Within r2SCAN+rVV10, Co1 Pr2 Sn4 [Amm2, #38] (remark: 4f moments left out) is found to have a total magnetic moment per atom of 0.00 Bohr magnetons per atom.
YCu4Zn2 [I4/mmm] was studied in DFT-PBEsol, where its total magnetic moment per atom equals 0.00 Bohr magnetons per atom.